Computed values

PBE+D3(BJ) run on trigonal GaAlAsSb (P3m1) finished: mean atomic volume = 25.7 A^3/atom